Computed values

LDA predicts that a freestanding sheet of InGaSe2 (P-3m1, trigonal) (1 layer) has a cleavage energy Ecl of 0.15 J m-2.
r2SCAN+rVV10 predicts that a W2MoSi6(0 0 1) slab (C222, orthorhombic) (6.6 Å film) has an E_vac − EF of 4.37 eV.
PBE predicts that a NbReSi(10-10) slab (P-62m, hexagonal) (5.9 Å film) has an E_vac − EF of 4.45 eV.
PET-MAD-S 1.6 (machine-learned potential) predicts that a ScAlN2(11-20) slab (P3m1, trigonal) (6.7 Å film) has an E_surf of 1.62 J m-2.
PBEsol gives Ta3Ge4Si2 (C222, orthorhombic) a lowest ω_opt(Γ) (< 0 if imaginary) of 86.88 cm⁻¹.
PBE gives a LiLaVO4(1 0 0) slab (P4/nmm, tetragonal) (7.6 Å film) a mean nearest-neighbor separation of 2.005 Å, a vertical distance between the film's topmost and bottommost nuclei of 6.109 Å and a minimum distance between any two atoms of 1.732 Å.
PBEsol predicts that Hg2MgZn3Se6 (P1, triclinic) has an average volume per atom of 25.0 Å³/atom.
r2SCAN+D3(BJ) gives neutral V_Mo (site 1 of 2) in NbWMo2S8 (Pmm2, orthorhombic) (24-atom cell) an average nearest-neighbor outward relaxation at the defect site of 0.042 Å and a maximum host-atom displacement Δr_max of 0.104 Å.
r2SCAN+rVV10 predicts that TaNbW2Se3S5 (Pm, monoclinic) (remark: doubtful: it includes the strain energy of another functional's geometry) has a formation energy of -0.97 eV/atom.
SevenNet-l3i5 (machine-learned potential) predicts that Cs2PbSnI6 (P4/mmm, tetragonal) has a Voigt–Reuss–Hill shear modulus of 6.25 GPa, a Young's modulus (Voigt–Reuss–Hill average) of 16.99 GPa, a second-order elastic constant C11 of 40.09 GPa, a second-order elastic constant C12 of 9.80 GPa, a second-order elastic constant C13 of 10.08 GPa and a second-order elastic constant C33 of 40.66 GPa.
AM05 gives Th3Co3Sn2Pb (Amm2, orthorhombic) an average DOS within approximately ±0.4 eV of the Fermi level of 0.546 states/eV per atom.
PBEsol predicts that the (10-10) surface of PtTe2 (P-3m1) (14.0 Å film) has an E_surf of 0.71 J m-2.
PBEsol predicts that the (110) surface of rock-salt PbSe (Fm-3m) (10.9 Å film) has an electron affinity of 4.45 eV. Experimentally, PbSe (Fm-3m) has an electron affinity of 4.2 eV.
r2SCAN gives FeCoB (Ima2, orthorhombic) (remark: doubtful: it includes the strain energy of another functional's geometry) a formation energy of -0.24 eV/atom.
PBEsol predicts that BaSrTi2O6 (Fm-3m, cubic) has a calculated E_gap of 1.72 eV. As measured, Ba0.5Sr0.5TiO3 (alloy, Pm-3m) has an optical gap of 3.96 eV (film).
PBE predicts that a neutral Cu interstitial in Si6C5Ge (Cm) (24-atom cell) has an average DOS within approximately ±0.4 eV of the Fermi level of 0.123 states/eV per atom.